Computed values

Within DFT (LDA), Zn2CuAl2Te6 (P1) (remark: doubtful: it includes the strain energy of another functional's geometry) is found to have a ΔHf of -0.21 eV atom⁻¹.
La2Rh3Hg (R-3m) was studied in DFT (LDA) (remark: doubtful: it includes the strain energy of another functional's geometry), where its ΔHf equals -0.56 eV atom⁻¹.
YBiSb4O8BrCl (I4mm) was studied in DFT (LDA) (remark: doubtful: it includes the strain energy of another functional's geometry), where its ΔHf equals -1.91 eV atom⁻¹.
Within DFT-r2SCAN, OsFeP2 (Pmc21) is found to have a ΔHf of -0.34 eV atom⁻¹.